Calculated properties

TiHf2Se4Te2 (C2/m, no. 12), antimony atom occupying a hafnium lattice site (Sb_Hf), 1 out of 6 by rev-vdW-DF2 (remark: doubtful: it includes the strain energy of another functional's geometry) → energy of substitution 3.61 eV